## amorphous oxide with a metal composition of In:Ga:Zn = 1:3:6, Zn atom (bonded to 4 O; 2.85 Å from the defect) at interstitial H (charge +1; as a hydroxyl; nearest metals Zn at 2.4 Å, Zn at 2.4 Å, Zn at 2.6 Å, Ga at 2.8 Å and Zn at 2.8 Å)
DFT (r2SCAN) results
remark: such values missed their lab check; a learned potential made the glass; includes a lasting rearrangement of the glass; the sign means little, as η is near 1
⁶⁷Zn quadrupolar coupling constant C_Q: -30.1 MHz
quadrupolar asymmetry parameter ηQ: 0.94

## a-In-Zn-O (cation ratio In:Zn = 1:1), O atom (bonded to 4 In; to 3 In without the defect; 3.09 Å from the defect) at interstitial H (charge -1; as H on metal; nearest metals Zn at 1.7 Å, In at 1.9 Å, Zn at 2.9 Å, Zn at 3.3 Å and Zn at 3.4 Å)
LAK on r2SCAN geometries results
remark: such values missed their lab check; a learned potential made the glass; usually not the lowest form at this charge; includes a lasting rearrangement of the glass
C_Q(¹⁷O): 2.32 MHz

## reaction Al(CH3CH(CH2)CH3)(hfac)* → Al(CH3CH(CH2)CH3)* + hfac* on Al/Cu-terminated θ-CuAl2(101), hfac: hexafluoroacetylacetonate
rev-vdW-DF2 results
remark: the saddle has no imaginary mode on a rigid slab
length of the breaking Al-O bond in the transition state: 3.16 Å
q_ads(TS), net Bader charge: -1.79 e
ZPE correction to the forward barrier: -0.04 eV

## H/Si(100)-(2×1) with H-Si-Si-H dimers, etch step (*Si)2(*SiH)SnH + H2O2(g) → (*Si)(*SiH)SnH(OH) + *Si(OH) (H2O2 breaking the Sn-Si back bond; Sn in place of the reacting Si atom), 1.18 nm² surface cell
r2SCAN+rVV10 results
ΔZPE_ads (before reaction): 0.04 eV
ΔZPE of reaction, from isolated reactants to product: 0.04 eV

## clean TiN(100), surface Ti atom (bonded to 5 N, and to N of the adsorbate; 0.2 Å above the adsorbate-free surface's top heavy atom) beside the adsorbed product of the step NH3 → NH2* + H* (NH3 dissociates at a bond to H), 0.86 nm⁻² coverage
r2SCAN ΔSCF on r2SCAN+rVV10 geometries results
remark: its lab check passed, but had no case like this; the program warned about the relaxation's electronic state; its calibration, in a metal, may not carry over; the product may have lower forms
Ti 2p3/2 binding energy (referenced to the Fermi level, calibrated to one measured line): 455.41 eV

## dissociative ionization of gas-phase GeCl3(NSi2H6) by electron impact to give GeCl2(NSi2H6)⁺ + Cl + 2e⁻
CCSD(T)//ωB97X-D3(BJ) results
remark: not checked against measurements
Eth (thermochemical, 0 K): 11.41 eV

## gaseous ClNO, name: nitrosyl chloride
G0W0@ωB97X-D3(BJ)//ωB97X-D3(BJ) results
remark: not checked against measurements
electron binding energy of occupied level 5, numbered downward from the highest with degenerate levels taken together: 22.6 eV
electron binding energy of occupied level 6, numbered downward from the highest with degenerate levels taken together: 26.0 eV
electron binding energy of occupied level 7, numbered downward from the highest with degenerate levels taken together: 39.2 eV

## clean InP(111)A-2×2, reaction CCl4(g) → CCl3* + Cl* (dissociative adsorption; CCl3 goes to the P atom and Cl to the In atom) at two bonded surface atoms (bare In and bare P), 1.80 nm² cell
HSE06-D3(BJ)//r2SCAN+rVV10 results
remark: not checked against measurements
adsorption energy before reaction (negative if bound): -0.56 eV
reaction energy with the separated reactants as the zero of energy, to the product: -1.22 eV

## amorphous Ga-Zn oxide (Ga:Zn = 1:5), O atom (bonded to 1 Ga and 3 Zn at 1.84 to 2.22 Å), defect-free, quenched sample 6
DFT (r2SCAN) results
remark: such values missed their lab check; a learned potential made the glass
C_Q(¹⁷O): 1.47 MHz
quadrupolar asymmetry parameter ηQ: 0.24

## the reaction CH3CH2OH* → CH3CHOH* + H* on Ru(0001) precovered with 1.3 hfac per nm², 1.59 nm² cell, hfac: hexafluoroacetylacetonate
harmonic transition-state theory on optB88-vdW//rev-vdW-DF2 results
remark: the same calculation in rev-vdW-DF2 missed its lab check on clean surfaces' barriers
base-10 logarithm of the forward reaction rate constant in s⁻¹ at 200 °C: 3.2
base-10 logarithm of the forward reaction rate constant in s⁻¹ at 300 °C: 4.8
base-10 logarithm of the forward reaction rate constant in s⁻¹ at 400 °C: 6.0
log10 of the backward rate constant in site⁻¹ s⁻¹ at 300 °C and unit coverages: 6.0

## Be/Sn co-doped zinc-blende AlN (25% Be and 25% Sn, as fractions of cation sites), zero stress, one Al24Be12Sn12N48 special quasirandom structure (SQS)
r2SCAN+rVV10 results
remark: the same calculation in HSE06 missed its lab check
computed bandgap energy (counting any defect levels): 2.04 eV

## rupture of the Si–N linkage of Si(OH)3-NHSiH3, a molecular model of silicon nitride, by HF together with H3PO4 in aqueous medium, extra explicit H2O: 3, etchant: 1 mol/L, preassociated, mechanism: associative
ωB97M-V/C-PCM//B3LYP-D4 results
remark: this method missed its lab check
ΔGIM relative to the sum of the isolated reactants (adduct intermediate, T = 25 °C): -18.2 kJ/mol

## initially bare tetragonal SrTiO3(001), TiO2-ended, after replacing 2.5 O per nm² by 2 Cl each, removal of one surface atom as SrCl2(g), 1.21 nm² cell
RPBE//r2SCAN+rVV10 results
remark: not checked against measurements; an upper bound
E_rem, lowest value among the sites found, any ligands sourced from the surface: 3.56 eV

## Mg1 Se4 Zn3 [P-43m, cubic], Na-for-Zn substitution, ordered alloy, elemental reference states for all atomic chemical potentials
hybrid DFT (HSE06) results
remark: a lower state may be missing; not checked against measurements
defect formation energy with EF halfway between the VBM and CBM: 0.57 eV
most stable charge state with the Fermi level at midgap: -1 e
formation energy at the VBM for charge state +1: 1.67 eV
formation energy at the VBM for charge state 0: 1.69 eV
formation energy at the VBM for charge state -1: 1.89 eV

## Rh(111) (clean surface), O atom (in C5H7CuO2; bonded to C and Cu; one of 2 alike) of the adsorbed product of the step Cu(acac)2 → Cu(acac)* + acac*, 1.01 nm⁻² coverage
RPBE ΔSCF on r2SCAN+rVV10 geometries results
remark: not checked against measurements; the product may have lower forms
work-function-corrected O 1s binding energy shift vs. O with 2 bonded H neighbours in H2O vapour (Φ of the adsorbate-free surface added): -4.11 eV

## rocksalt lead selenide [Fm-3m, cubic], Bi-for-Pb substitution, chemical potentials referenced to the elemental phases
hybrid DFT (HSE06) results
remark: not checked against measurements
defect formation energy with EF halfway between the VBM and CBM: 0.55 eV
most stable charge state with the Fermi level at midgap: 1 e
formation energy at the VBM for charge state +1: 0.19 eV

## O–O-preserving pathway for Zr–N cleavage by H2O2(aq) in a ZrF3-NH2 cluster representing the oxidized surface of zirconium nitride, 1 M etchant, 3 more waters treated explicitly, bond from the metal to the incoming group forms first
ωB97M-V/C-PCM//B3LYP-D4 results
remark: this method missed its lab check; the metal has fewer neighbors than in many solids, so may react far more easily than its film; the metal may hold too few waters; ωB97M-V's barriers on metals are below measured ones
free energy of activation ΔG_act (25 °C, max. rise from reactants or any prior minimum): 46.4 kJ/mol
log10 of the pseudo-first-order Eyring rate constant per bond in s⁻¹ at 25 °C and 1 mol/L etchant: 4.7

## gaseous SnH3(SH), name: trihydrido(sulfanyl)tin
binary-encounter-Bethe (BEB) theory on Hartree-Fock orbitals with an ωB97M-V threshold results
remark: this method missed its lab check
maximum total EI cross section: 9.27 Å²

## initially bare Mo(100), after adsorbing 5.1 H per nm², 0.79 nm² cell
r2SCAN+rVV10 results
remark: a rebuilt layer, which a real surface needn't reach; from a provisional projection; r2SCAN+rVV10's magnetism here may be an artefact
mean ICOHP per H–Mo bond, added H with 2 Mo neighbours: -2.14 eV
ICOBI_avg (H–Mo) for added H with 2 H–Mo bonds: 0.34

## amorphous oxide with a metal composition of In:Ga:Zn = 2:1:1, In atom (bonded to 6 O; 2.52 Å from the defect) at interstitial H (charge +1; as a hydroxyl; nearest metals Zn at 2.5 Å, In at 2.5 Å, Ga at 2.7 Å, In at 2.7 Å and In at 2.9 Å)
DFT (r2SCAN) results
remark: not checked against measurements; a learned potential made the glass; includes a lasting rearrangement of the glass; without the cell's charged background, about 0.2 eV higher per unit of positive charge; with the core hole its sign may differ
initial-state contribution to the In 1s binding energy shift from the average over In atoms in the defect-free film: -0.18 eV
initial-state In 1s core-level shift (CLS) from the same atom's binding energy in the pristine structure: 0.07 eV

## a-In-Zn-O (cation ratio In:Zn = 1:2), hydroxyl's O at interstitial H (charge +1)
LAK ΔSCF on r2SCAN geometries results
remark: a learned potential made the glass; without the cell's charged background, about 0.2 eV higher per unit of positive charge; some sites aren't minima in HSE06; some sites include a lasting rearrangement of the glass
O 1s ⟨ΔEb⟩ over 27 sites (zero at the mean O binding energy of the film without defects): 1.71 eV
XPS binding-energy shift of O 1s from the oxygen average in the defect-free film (lowest value among 27 sites): 0.91 eV
XPS binding-energy shift of O 1s from the oxygen average in the defect-free film (highest value among 27 sites): 2.52 eV
mean shift in O 1s core-electron binding energy (ΔCEBE) across the 3 sites whose first coordination shell is 2 In, measured from the O average in the defect-free film: 1.17 eV
relative O 1s binding energy (O mean in the defect-free film set to zero), mean across the 6 sites with 2 In + 1 Zn coordination: 1.73 eV
relative O 1s binding energy (O mean in the defect-free film set to zero), mean across the 9 sites with 1 In + 2 Zn coordination: 1.88 eV

## amorphous oxide with a metal composition of In:Ga:Zn = 4:1:1, O atom (neighbours Zn at 1.96 Å (which has 4 O), In at 2.13 Å (5 O), In at 2.16 Å (4 O), In at 2.24 Å (5 O); 2.76 Å from the defect) at an O vacancy holding one H (charge +1; as H on metal; the missing O was bonded to 3 In; nearest metals In at 2.1 Å, In at 2.2 Å, In at 2.2 Å, In at 3.0 Å and In at 3.5 Å)
DFT (r2SCAN) results
remark: such values missed their lab check; a learned potential made the glass
C_Q(¹⁷O): 0.75 MHz
quadrupolar asymmetry parameter ηQ: 0.40

## decomposition of PH3* into PH2* and H* over the Mo/Si-terminated (110) facet of MoSi2 in its tetragonal phase
rev-vdW-DF2 results
remark: this method missed its lab check
activation energy from the adsorbed reactant: 0.80 eV
transition-state energy relative to the gas-phase reactant: -0.76 eV

## gas-phase reaction Sn(CH3)F3 + HF → SnF4 + CH4
CCSD(T)//ωB97X-D3(BJ) results
remark: the same calculation in ωB97M-V missed its lab check on activation energies; its basis overbinds saddles with such heavy atoms, so the barrier is probably too low
enthalpic barrier at 298 K from infinitely separated reactants along the singlet reaction path: 125.1 kJ/mol